Simulation summary

transition-state theory on rev-vdW-DF2//r2SCAN+rVV10 gives the reaction O-ZrCl3* + H2O → O-ZrCl2(OH)* + HCl (co-reactant's ligand exchange; following O-H* + ZrCl4 → O-ZrCl3* + HCl; the grafted Zr is bonded to one O and one OH of the surface) on a-InGaZnO4 with 6.9 OH/nm² (1.16 nm² cell) (remark: r2SCAN+rVV10 missed its lab check on barriers; a higher saddle may lie on the way; one patch of a glass that a learned potential made; other bonds change too; the products lie above the transition state; the reference surface relaxed to a lower form) a log10 of the rate coefficient in s⁻¹ for crossing the barrier out of the adsorbed state at 400 °C of 6.5. a collision-limit estimate on CCSD(T)//PBE0-D3(BJ) gives the gas-phase reaction CdF → Cd + F (remark: not checked against measurements) a common logarithm of an upper bound on the high-pressure-limit rate constant in s⁻¹ at 200 °C of -11.2, a common logarithm of an upper bound on the high-pressure-limit rate constant in s⁻¹ at 300 °C of -6.8 and a common logarithm of an upper bound on the high-pressure-limit rate constant in s⁻¹ at 400 °C of -3.6. r2SCAN-D4/SMD//B3LYP-D4 with no outer waters gives the reaction [Si(C2H3O2)(OH)4]⁻ + C2H4O2 ⇌ [Si(C2H3O2)2(OH)3]⁻ + H2O in aqueous solution (ligand, in any protonation state: acetate) (remark: not checked against measurements, and ωB97M-V/SMD's mean absolute error on binding constants is 8.1 log units) a log10(K_eq) at T = 25 °C of 1.4. HSE06 hybrid DFT gives Zn on Si's site next to a vacancy of Si in diamond cubic Si [Fd-3m] (charge -1, spin 1/2, about Cs symmetry, nucleus: Zn with 6 Si at 2.72 to 2.78 Å, part of the defect, 2.78 Å from the atom with the most spin) an eQV_zz/h (⁶⁷Zn) of -4.07 MHz, a nuclear quadrupole coupling asymmetry η of 0.33, a net spin within the atom's Voronoi cell of 0.004 electrons, a local s-channel spin population (PAW-sphere projection) of -0.011 electrons, an atomic p spin population ρ_p (PAW sphere) of -0.011 electrons and a d contribution to the site's PAW-sphere spin magnetisation of 0.022 electrons. r2SCAN+rVV10 with PBEsol's Born charges and ε∞ predicts that a rutile TiO2 supercell of 12 formula units with 3 Ti replaced by Ga and another 1 Ga added interstitially (lowest arrangement found, stress-free, space group P1, the ideal rutile cell's axes a ≤ b, single domain at 0 K and fixed strain) (remark: this method missed its lab check; the rutile cell can't hold a distortion that may lower it; undoped rutile TiO2 comes out much too soft) has an orientationally averaged static dielectric constant of 64.6, an ε_a(0) of 56.3, a static dielectric tensor component ε_bb of 56.2 and a static k value in the c direction of 81.1. PBE0-D3(BJ)/SMD//B3LYP-D4 with 12 explicit outer waters gives the dissociation of aqueous [Mg(NH3)(H2O)5]²⁺ into [Mg(NH3)(OH)(H2O)4]⁺ and H⁺ (remark: the same calculation in ωB97M-V/SMD missed its lab check; the method's mean absolute error on like measurements is 2.2 log units) a negative base-10 logarithm of the acid dissociation constant at 25 °C of 6.7. ωB97M-V/C-PCM//B3LYP-D4 gives the SiF2O(SiH2O)2 ring + HF2⁻ reaction (aqueous, Si-O cleavage at SiF2-O, strained SiO2 cluster model) (3 further explicit waters, etchant at 1 mol/L, a second alternative to the lowest path found, associative path) (remark: this method missed its lab check) a ΔG‡ at 25 °C (maximum rise in G from the reactants or any prior minimum) of 29.1 kJ mol⁻¹. r2SCAN meta-GGA gives an added Ag atom in a-As2Se3 (charge 0, mean over cells) (remark: a learned potential made the glass; charge or spin leaves the guest in some cells) an atoms-in-molecules charge of Ag at the migration TS of 0.32 e, a total spin moment at the transition state (TS) of the hop of 1 Bohr magnetons, a nearest-neighbour distance of Ag at the migration saddle point of 2.54 Å and a strain energy of the glass at the transition state of migration of 1.20 eV. PBEsol ΔSCF on r2SCAN+rVV10 geometries gives a Mo atom (bonded to 4 N) of intact adsorbed Mo(NMe2)4 on a-Al2O3 (7.2 OH/nm²) (coverage 0.90 per nm²) (remark: not checked against measurements; one small patch, and a learned potential made the glass; the surface is metastable, as it has a lower form; at best metastable, as a reacted form is lower; less sure for a transition metal in a compound) a core-level Mo 3d5/2 binding-energy shift (relative to Mo bonded to 4 N in gaseous Mo(NMe2)4) of 0.80 eV. binary-encounter-Bethe (BEB) theory on Hartree-Fock orbitals with an ωB97M-V threshold gives gaseous NBr3 (name: nitrogen tribromide) (remark: not checked against measurements) a total electron impact ionisation cross-section at 70 eV of 13.1 Å², a total electron impact ionisation cross-section at 100 eV of 12.5 Å², a total electron impact ionisation cross-section at 200 eV of 9.53 Å², a total electron impact ionisation cross-section at 500 eV of 5.42 Å² and a total electron impact ionisation cross-section at 1000 eV of 3.24 Å². transition-state theory on HSE06-D3(BJ)//r2SCAN+rVV10 predicts that the reaction [C5H7O2]* + HfI4 → I* + [C5H7O2]HfI3 at a full inhibitor layer of acetylacetone (enol) (bound by Hacac + NH2* → C5H7O2* + NH3; 3.4 per nm²), less one molecule per cell, on amorphous Si3N4 with 4.3 NH2 and 4.3 NH per nm² (1.16 nm² cell, gas at 10 Pa) (remark: not checked against measurements; its edge-sharing tetrahedra may be unusually reactive; one patch of a glass that a learned potential made; the slab has a lower form; with estimated vibrations) has a log10 of the net turnover frequency in s⁻¹ at 150 °C, neglecting competing reactions of -12.0, a log10 of the net turnover frequency in s⁻¹ at 250 °C, neglecting competing reactions of -7.2 and a log10 of the net turnover frequency in s⁻¹ at 350 °C, neglecting competing reactions of -4.4. scalar-relativistic CCSD(T) gives a free pair of neutral iron and bromine atoms (lowest electronic state found, head-on collision, by centre-of-mass energy) (remark: not checked against measurements) a closest-approach distance at 10 eV of 1.479 Å, a closest-approach distance at 30 eV of 1.270 Å, a closest-approach distance at 100 eV of 1.014 Å, a closest-approach distance at 300 eV of 0.794 Å and a closest-approach distance at 1000 eV of 0.566 Å.